When a surface Ru atom (bonded to 6 Al and 4 Ru, and to S of the adsorbate; 0.1 Å above the adsorbate-free surface's top heavy atom; one of 2 alike) beside intact adsorbed BuSH on bare (110) face of RuAl (coverage 1.00 per nm²) is calculated with PBEsol ΔSCF on r2SCAN+rVV10 geometries (remark: its lab check passed, but had no case like this; its calibration, in a metal, may not carry over; at best metastable, as a reacted form is lower), the Ru 3d5/2 BE (vs. E_F, one-point calibration to experiment) is 278.89 eV.
We ran RPBE ΔSCF on r2SCAN+rVV10 geometries on a surface Ru atom (bonded to 9 Ru, and to O and C of the adsorbate; level with the adsorbate-free surface's top heavy atom) beside reacted RuCpEt(CO)2 (split into C8H10ORu (on Ru) and CO (on Ru)) on adsorbate-free Ru(0001) (coverage 0.99 per nm²) (remark: its lab check passed, but had no case like this; other products may be lower) and found that its Ru 3d5/2 BE (vs. E_F, one-point calibration to experiment) is 279.76 eV and its XPS chemical shift of Ru 3d5/2 from the substrate component is -0.23 eV.
We ran r2SCAN ΔSCF on r2SCAN+rVV10 geometries on a Ru atom (bonded to 6 C, and to 4 Mo of the surface) of intact adsorbed Ru(EtCp)2 on bare Mo(110) (coverage 0.89 per nm²) (remark: its lab check passed, but had no case like this; partly dissociated, with a bond stretched by over 18%; its calibration, in a metal, may not carry over; less sure for a transition metal in a compound) and found that its Ru 3d5/2 BE (vs. E_F, one-point calibration to experiment) is 279.64 eV.